Computed values

PBEsol predicts that Ta substituting for V in V2PdAuS4 (P-3m1) (1 in 8) has a density of electronic states g(E) within roughly 0.4 eV on either side of the Fermi level of 0.385 states/eV per atom. r²SCAN+SOC predicts that a neutral Ge-site vacancy (5-fold site) in Ca2PdCu4Ge3 (P-4m2) (30-site supercell) has a density of electronic states g(E) within roughly 0.4 eV on either side of the Fermi level of 0.401 states/eV per atom. r²SCAN gives BaIrIn2(001) surface (Cmcm) (4.0 Å thin film) a work function φ of 3.4 eV. r²SCAN gives AuCuAl (Ama2) (remark: doubtful) a density of electronic states g(E) within roughly 0.4 eV on either side of the Fermi level of 0.241 states/eV per atom. r²SCAN+rVV10 predicts that a Mn substitutional on W in Nb6WRh (Pm-3) (1/4 substitution) has a density of electronic states g(E) within roughly 0.4 eV on either side of the Fermi level of 0.915 states/eV per atom. PBEsol predicts that a neutral Al-site vacancy (site 4 of 6) in CoAl11 (P-3m1) (48-site supercell) has a density of electronic states g(E) within roughly 0.4 eV on either side of the Fermi level of 0.462 states/eV per atom, a spin polarization around the Fermi energy of -8.97 % and a maximum site-projected spin moment of 0.634 μ_B. PBEsol predicts that BaMnRuP2 (I-4m2) has a density of electronic states g(E) within roughly 0.2 eV on either side of the Fermi level of 0.650 states/eV per atom, a spin polarization around the Fermi energy of -52.44 % and a maximum site-projected spin moment of 1.659 μ_B. PBEsol predicts that TaRhCu4 (F-43m) has a density of electronic states g(E) within roughly 0.4 eV on either side of the Fermi level of 0.420 states/eV per atom, a G_VRH of 92.40 GPa, a Young's modulus E in the Hill approximation of 243.2 GPa, a c11 of 360.9 GPa, a c12 of 150.4 GPa and a c44 of 84.71 GPa. HSE06 predicts that a Fe substitutional on Co in Co4B6O13 (I-43m) (1/8 substitution) (remark: not the ground state) has a computed gap between the highest occupied and lowest unoccupied levels of 2.353 eV, a total magnetic moment per cell of 25 μ_B and a maximum site-projected spin moment of 3.659 μ_B. TM gives La3AlTl3Sn2 (Cm) a volume per atom of 28 Å³ per atom. WC predicts that TiTaCu (P4/nmm) (remark: doubtful: it includes the strain energy of another functional's geometry) has a ΔEf of -0.1 eV atom⁻¹. PET-MAD-S 1.6 (machine-learned potential) predicts that CuTiGe(010) surface (Pnma) (7.6 Å thin film) has a surface formation energy of 2.0 J m-2. PBEsol gives Cs2VOF5 (I4mm) a volume per atom of 20 Å³ per atom. PBEsol predicts that CaAuInGa (C2/m) has a Debye characteristic temperature from elastic data of 261.0 K. r²SCAN predicts that neutral antisite Ti on the In sublattice in Ti6InBi (Pm-3) (32-atom supercell, referenced to the pure elements) has an energy of formation of 0.4 eV. HSE06 predicts that Sn substituting for B in wurtzite BP (P63mc) (1 in 36) has a computed maximum gap around the Fermi energy of 1.551 eV and a computed gap between the highest occupied and lowest unoccupied levels of 0.000 eV. Experimentally, undoped BP (F-43m) has a band gap of 2.0 eV (298 K).